## amorphous SiO₂ slab bearing 4.1 surface Si-CH₃ groups per nm², MoCl5 adsorbed, 1.45 nm² periodic slab model
transition-state theory on HSE06-D3(BJ)//r2SCAN+rVV10 results
remark: not checked against measurements; one patch of a glass that a learned potential made; the slab may have a lower form
Arrhenius activation energy of molecular desorption (250 °C): 0.63 eV
log10 of the rate constant of molecular desorption in s⁻¹ (150 °C): 9.2
log10 of the rate constant of molecular desorption in s⁻¹ (250 °C): 10.6
log10 of the rate constant of molecular desorption in s⁻¹ (350 °C): 11.6
log10 of the rate constant of molecular desorption in s⁻¹ (450 °C): 12.3